BEEF-vdW on rescaled rev-vdW-DF2 geometries gives N in place of one Mo atom 3.0 Å below the Mo(100) surface (N relaxes off the site) (remark: the same calculation in rev-vdW-DF2 missed its lab check on pure metals) a reaction energy of N-for-Mo substitution by NH3 gas, with 3/2 H2(g) and solid Mo as by-products of 2.35 eV and an energy of segregation from the corresponding site 4.6 Å deep to this site (negative if favorable) of -0.30 eV.
DFT-r2SCAN gives the W_Cu-O_i pair in Cu in Fm-3m, no. 225 (supercell of 108 sites, pair distance 3.11 Å, 3 shared host neighbours, O with 6 neighbouring Cu) an excess relaxation volume of the pair over the two separated defects combined of -0.4 Å³, a max. displacement of a matrix atom of 0.22 Å, a QTAIM atomic charge q(W) of 0.55 e, a d_min(W-Cu) of 2.54 Å, an off-centre shift of tungsten relative to its lattice site of 0.06 Å and a QTAIM atomic charge q(O) of -1.13 e.
rev-vdW-DF2//r2SCAN+rVV10 gives pyridine adsorbed on bare monoclinic ZrO2(-111) (associative (non-dissociative) adsorption at 0.75 nm⁻²) an adsorption energy E_ads (negative = exothermic) of -1.27 eV.
HSE06-D3(BJ) on r2SCAN+rVV10 geometries predicts that antiparallel-stacked bilayer HfS2 (AbC CbA) (at 4 GPa vertical pressure, sites listed from the bottom up, capitals for anions) (remark: not checked against measurements; sensitive to the layer spacing, which this method didn't relax) has a total energy (enthalpy) minus that of the AbC AcB stacking of 223.00 meV per unit cell.
HSE06-D3(BJ)//r2SCAN+rVV10 predicts that HfCl4 adsorbed on a full inhibitor layer of acetylacetone (enol) (bound by Hacac + OH* → C5H7O2* + H2O; 4.1 per nm²), less one molecule per cell, on amorphous MoO3 with 4.1 OH per nm² (a model of molybdenum's native oxide) (1.46 nm² cell) (remark: not checked against measurements; a better pose may have been missed; one patch of a glass that a learned potential made; the inhibitor has turned some surface atoms into loose molecules, and may etch; the reference layer relaxed to a lower form) has a molecular adsorption energy (negative if bound) of -0.98 eV.
DFT-HSE06 gives Zn and W co-doped wurtzite GaN (25% and 8.33% of cation sites, respectively) (no applied stress, one SQS realization with cell contents Ga32Zn12W4N48) (remark: not checked against measurements) a static relative permittivity ε_r normal to c at constant strain of 11.67 and a static dielectric constant parallel to c at constant strain, ε_∥^S of 12.87.
r2SCAN+rVV10 gives N_Se in monoclinic As2Se3 (4e Wyckoff site, 2 As neighbours, mean distance 2.41 Å) a Q_Bader(N), q = +1 of -1.40 e and a Q_Bader(N), q = -1 of -1.37 e.
DFT-HSE06 gives Si_i in HfZrO4 in P21, no. 4 (ordered phase of the alloy) (remark: a lower state may be missing; a further charge may be stable; this method missed its lab check) a q_max (stable charge states) of 4 e.
HSE06 on r2SCAN geometries predicts that an O atom (bonded to 1 In and 2 Ga; to 2 In and 2 Ga without the defect; 3.15 Å from the defect) at an O vacancy (charge +2; the missing O was bonded to 2 In and 2 Zn; nearest metals Zn at 2.3 Å, In at 2.5 Å, Zn at 3.1 Å, Ga at 3.3 Å and In at 3.3 Å) in InGaZnO4 in a low-density amorphous state at 5.24 g/cm³ (remark: such values missed their lab check; a learned potential made the glass) has a C_Q (e²qQ/h) of ¹⁷O of 3.29 MHz.
rev-vdW-DF2 predicts that SiCl2(CH3)2* on W(110) has a minimum adsorbate–surface Cl–W distance of 2.74 Å, a maximum C–Si bond distance in the adsorbate of 1.86 Å and a Si–Cl bond distance in the adsorbate of 2.11 Å.
PBEsol ΔSCF on r2SCAN geometries predicts that a Hf atom (bonded to 6 O at 2.01 to 2.49 Å and 1 Al at 3.08 Å; 2.8 Å into the monoclinic HfO2(001) from the electrode's outer plane) in a stack of monoclinic HfO2(001) sandwiched between Ti3AlC(001) electrodes (remark: atoms' shifts narrowly missed their lab check; one small model of the interface; the stack's own moments are left out; a final state screened by an electron from the metal, up to 1 eV under the poorly screened one; the oxide's binding energies are probably too high) has a Hf 4f XPS binding energy difference (solid vs. Fermi level minus gas-phase HfF4 vs. vacuum level) of -8.46 eV.
DFT-r2SCAN gives a stack of monoclinic HfO2(010) between Mo(110) electrodes with 5.6 more O per nm² (IF1) (remark: one small model of the interface; the same calculation in HSE06 failed its lab check on electron barriers) a p-type SBH, E_F − E_VBM(oxide) of 3.26 eV.
r2SCAN with HSE06 band edges gives Fe_Si in diamond cubic Si (remark: less sure for a partly filled d or f shell; this method missed its lab check) an E(0/−) - E_VBM of 0.79 eV and an E_CBM - E(0/−) of 0.35 eV.
r2SCAN-D4/SMD//B3LYP-D4 with no outer waters gives the aqueous conversion of [TiO(OH)3]⁻ (tetrahedral, singlet) to [Ti(OH)5]⁻ (trigonal bipyramidal, singlet) (equation balanced using liquid H2O) (remark: not checked against measurements) a ΔG°(25 °C) of 16.4 kJ/mol.
DFT-HSE06 gives a V_O–N complex (2 N in place of 2 O next to the vacancy) near the a-SiO2/a-InGaZnO4 interface in model 2 (depth in a-InGaZnO4 = 3.2 Å, relative to interface 1) (remark: one site in one model; a nearby site is lower; a lower state of another sort isn't counted; a lower structure may be missing; the defect moves or rebonds away from this site; includes a wider rearrangement of the stack; an unsure charge correction; not checked against measurements) a ΔE of passivation exchanging atoms with molecular N2 and O2 (negative means exothermic), E_F = midgap of amorphous InGaZnO4 of 2.90 eV.
RPBE predicts that an O vacancy near the interface of amorphous Al2O3 on amorphous In3GaZn2O8 (5.2 Å into the amorphous Al2O3 from interface 1, total charge 0, reaction: the O vacancy + H2 → 2 H on its cations) (remark: one path at one site in one model; may include a change elsewhere in the stack; not checked against measurements) has an energy of the final state with respect to the neutral site plus free H2 of -0.23 eV.
rev-vdW-DF2//r2SCAN+rVV10 predicts that (cyclopentadienyl)tris(dimethylamido)hafnium adsorbed on a full inhibitor layer of acetic acid (bound by AcOH + NH2* → C2H3O2* + NH3; 4.3 per nm²) on amorphous Si3N4 with 4.3×10¹⁴ cm⁻² NH2 and 4.3×10¹⁴ cm⁻² NH (in-plane cell area 1.16 nm²) (remark: not checked against measurements; one patch of a glass that a learned potential made; the slab has a lower form) has a molecular adsorption energy (negative if bound) of -0.77 eV.
ωB97M-V without VV10//ωB97X-D3(BJ) gives gaseous TeMe (name: methyltellurium) (remark: not checked against measurements) a mean static electronic polarizability ⟨α⟩ of 8.17 Å³.
DFT-r2SCAN predicts that heavily doped Ge (Fd-3m) with Tl substituting for 0.781% of the host atoms (3.4×10²⁰ cm⁻³) (periodic dopants in charge state q = 0, undoped lattice parameters from r2SCAN, w/o SOC, CB edge taken as E_c(L)) (remark: not checked against measurements) has an E_F depth below E_V (undoped host in the RBA, same hole density p) of 0.214 eV and an electronic density of states at E_F from the undoped band structure, held rigid with the same number of valence band holes of 2.6e+21 per eV per cm³.
PBE0-D3(BJ)//ωB97X-D3(BJ) gives the gas-phase dissociative electron attachment e⁻ + Ta(NEt)I3 → TaI3⁻ + NEt (remark: not checked against measurements; the double hybrid and the other functionals disagree) a reaction threshold energy from thermochemistry at 0 K of 4.21 eV.
PBE0-D3(BJ)/SMD//B3LYP-D4 gives the aqueous cleavage of the Si-O bond of Si(OH)3-OSiH3 (a cluster model of SiO2) by water (helped by ethylenediamine) (3 further explicit waters, etchant at 1 mol/L, associative path) (remark: this method missed its lab check) a free energy of the pre-reaction complex with respect to the isolated reactants at 25 °C of -7.6 kJ/mol, a G(TS1) − ΣG(isolated reactants) at 25 °C (Si–O bond formation and 2 H transfers) of 45.1 kJ/mol, a free energy of the adduct intermediate relative to the isolated reactants at 25 °C of 27.5 kJ/mol, a relative free energy of TS2 at 25 °C (Si-O cleavage, separated reactants taken as zero) of 50.1 kJ/mol and a free energy of the product complex with respect to the isolated reactants at 25 °C of -1.9 kJ/mol.
r2SCAN + Boltzmann transport with a constant mean free path gives cubic perovskite SrNbO3 in Pm-3m (r2SCAN structure) (remark: this method missed its lab check) an apparent carrier concentration from the magnitude of the mean Hall coefficient at 295 K of 2.02 ×10²² cm⁻³ and a Hall mobility per nanometre of carrier mean free path (T = 295 K) of 2.09 cm²/Vs.
ωB97M-V//ωB97X-D3(BJ) gives the unimolecular gas-phase decomposition of Ni(O2CH) to Ni + O2CH (remark: not checked against measurements) a bond dissociation energy at 0 K of 4.21 eV.
LAK on r2SCAN geometries predicts that a Zn atom (neighbours O at 1.92, 2.01, 2.03 and 2.25 Å; H at 1.60 Å; nearest metal Zn at 2.81 Å; 1.6 Å from the defect) at interstitial H (charge 0; as H on metal; nearest metals Zn at 1.6 Å, Ga at 2.5 Å, Zn at 2.8 Å, Ga at 3.0 Å and In at 3.2 Å) in amorphous 1:3:2 indium-gallium-zinc oxide (remark: a learned potential made the glass; the structure isn't a minimum in HSE06; this form is never the stable one in HSE06) has a spin-up minus spin-down s-electron count in the atomic PAW sphere of 0.005 electrons, a p-orbital spin population in the atom's PAW sphere of 0.006 electrons and an on-site d spin population (PAW sphere) of 0.129 electrons.
DFT-HSE06 predicts that interstitial O next to interstitial O in monoclinic HfO2 in P21/c (charge +1, spin 1/2, about C1 symmetry, nucleus: O with 3 Hf at 2.05 to 2.11 Å and 1 O at 2.25 Å, 2.25 Å from the atom with the most spin) has an oxygen-17 hyperfine interaction tensor eigenvalue closest to zero of -5.87 MHz, an intermediate-magnitude principal value of the ¹⁷O hyperfine tensor of -6.25 MHz, a ¹⁷O HFC principal value A_ii (greatest in magnitude) of -64.1 MHz and a core-polarisation term of the isotropic ¹⁷O HFCC of 16.3 MHz.
DFT-HSE06 predicts that interstitial H in amorphous In-Ga-Zn-O with an In:Ga:Zn atomic ratio of 3:2:1 (mean of 4 sites, metal coordination of the hydroxyl O: 2 In + 1 Zn) (remark: a learned potential made the glass; not checked against measurements) has a lowest one-hop O–O proton transfer barrier, q = +1 of 0.67 eV.
r2SCAN-D4/SMD//B3LYP-D4 predicts that the SiON wet-etch step in which H3PO4 cleaves the Si-O bond of the model cluster Si(NH2)(OH)2-OSiH3 in water (1 M etchant, 3 more waters treated explicitly, associative channel) (remark: this method missed its lab check; no saddle was found, so a constrained structure stands in for it) has a Gibbs free energy of the first transition state (Si-O bond formation) relative to the separated reactants at 25 °C of -4.0 kJ/mol.
transition-state theory on HSE06-D3(BJ)//r2SCAN+rVV10 predicts that the reaction Ru(tmm)(CO)3 → Ru(tmm)(CO)2* + CO (Ru(tmm)(CO)3 = tricarbonyl(trimethylenemethane)ruthenium) at a full inhibitor layer of (dimethylamino)trimethylsilane (bound by SiMe3(NMe2) + H* → SiC3H9* + C2H7N; 0.7 per nm²) on methylated a-SiO2 slab modeling SiOCH, bearing 2.8 Si-CH3 groups and 1.4 OH groups per nm² (lateral cell area 1.45 nm², under 10 Pa of gas) (remark: not checked against measurements; one patch of a glass that a learned potential made; the slab may have a lower form; with estimated vibrations) has a log10 of the net rate per site in s⁻¹ at 150 °C, for this reaction in the absence of competing ones of -16.8, a log10 of the net rate per site in s⁻¹ at 250 °C, for this reaction in the absence of competing ones of -13.7 and a log10 of the net rate per site in s⁻¹ at 350 °C, for this reaction in the absence of competing ones of -11.6.
DFT-r2SCAN predicts that an O atom (bonded to 1 Ga and 2 Zn; 2.99 Å from the defect) (the lower in coupling of 2 such) at an O vacancy holding one H (charge -1; as H on metal; the missing O was bonded to 2 Ga and 2 Zn; nearest metals Zn at 1.9 Å, Ga at 2.1 Å, Ga at 2.1 Å, Zn at 2.2 Å and Zn at 3.2 Å) in a-Ga-Zn-O (cation ratio Ga:Zn = 1:1) (remark: such values missed their lab check; a learned potential made the glass; metals trap two of the electrons, and in HSE06 such forms are almost never as stable as charge +1; the sign means little, as η is near 1) has a C_Q (e²qQ/h) of ¹⁷O of -4.76 MHz and an asymmetry parameter η of the electric field gradient tensor of 0.90.
ωB97M-V//ωB97X-D3(BJ) predicts that the Cl⁻ + ZnBr dissociation channel of isolated ZnClBr⁻ (remark: not checked against measurements) has a 0 K dissociation energy of 1.94 eV.
r2SCAN+rVV10 gives Mg and Ta co-doped wurtzite AlN (25% and 12.5% of cation sites, respectively) ((0001) film, -3% epitaxial strain, one Al30Mg12Ta6N48 SQS supercell, single-domain state) (remark: this method missed its lab check) an effective piezoelectric coefficient d33,f of a clamped film along the film normal of 4.02 pm/V.
RPBE-D3//r2SCAN+rVV10 gives SiH2Cl2 adsorbed on bare anatase TiO2(101) (coverage 0.86 per nm², reacted: split into SiH2Cl (on O and Ti) and Cl (on Ti), 1 Si-Cl bond opened) (remark: not checked against measurements; other products may be lower) a ΔE_ads, reactive, from the gas phase (exothermic < 0) of -1.10 eV.